crystal & space group & method & remark & formation enthalpy [eV per atom] \\
\hline
TaVO5 & Pm & r²SCAN & doubtful: it includes the strain energy of another functional's geometry & -2.70 \\